First-principles data

Co2NiCu [R3m] was studied in PBEsol+DMFT, where its largest long-lived d-shell local moment in the paramagnetic state equals 0.772 μB, its maximum equal-time d-shell moment equals 1.606 μB and its effective mass enhancement equals 2.131.

Within PET-OMat-S (machine-learned potential), EuMg2Si2 [Fmmm] is found to have an atomic volume of 21.7 A^3/atom.

The (11-20) surface of AlSnO3 [P-31m] (7.5 Å film) was studied in vdW-DF3-opt2 (remark: doubtful: a missing or small moment may come from starting with too little spin, or none), where its WF equals 4.15 eV.

A (110)-oriented surface of Sn2InSb [I-42d, No. 122] (7.0 Å thick film) was studied in mBEEF, where its density of states N(E) averaged over approximately E_F ± 0.2 eV equals 0.221 states/eV per atom.

CuNi3 [Imm2, No. 44] was studied in r²SCAN, where its atomic volume equals 10.7 A^3/atom.

Pb substituting for In in Au2Zn2In [I4/mmm] (1 in 5) was studied in rMS-RPBEl, where its density of states N(E) averaged over approximately E_F ± 0.4 eV equals 0.306 states/eV per atom.

Within MACE-MPA-0 (machine-learned potential), Pd8PtAs2 [C2/m, No. 12] is found to have a shear modulus (VRH average) of 31.87 GPa, a Hill-averaged Young's modulus of 89.12 GPa, a ν_H of 0.398, a longitudinal sound velocity v_l (polycrystalline) of 4.044 km/s, a polycrystalline transverse sound velocity of 1.663 km/s and a Debye temperature Θ_D from the average sound velocity of 223.9 K.

InZrY2O [P4/mmm, No. 123] was studied in PBEsol, where its density of states N(E) averaged over approximately E_F ± 0.4 eV equals 0.675 states/eV per atom.

Within PBEsol, CrRuP2 [Pmc21, No. 26] is found to have a formation enthalpy of -0.63 eV atom⁻¹.

P substituting for As in Sr5As3H [P63/mcm] (1 in 12) was studied in SevenNet-l3i5 (machine-learned potential), where its substitution energy equals 0.18 eV.

Within HSE06, a (010)-oriented surface of SnBa5S6 [C2/m, No. 12] (13.3 Å thick film) is found to have an ionization energy of 3.40 eV.

Within HSE06, a P-for-Te substitution (PTe) (site 1 of 5) in Cd5MgSeTe5 [Pm, No. 6] (substitution level 1/10) (remark: doubtful: the run may have ended in a false, metastable or unconverged electronic or spin state) is found to have a substitution energy of 2.07 eV.

Au substituting for Pd in B2 PdAl [Pm-3m] (1 in 16) was studied in MACE-MPA-0 (machine-learned potential), where its substitution energy equals 1.13 eV.

Al2CoPd6 [Fmmm, No. 69] was studied in PET-OMat-S (machine-learned potential), where its formation enthalpy equals -0.52 eV atom⁻¹.

Within HSE06, In2Au3Pt [C2/m, No. 12] (remark: doubtful: it includes the strain energy of another functional's geometry) is found to have a formation enthalpy of -0.25 eV atom⁻¹.

orthorhombic PbCsBr3 [Pnma, No. 62] was studied in mBEEF (remark: doubtful: it includes the strain energy of another functional's geometry), where its formation enthalpy equals -1.55 eV atom⁻¹.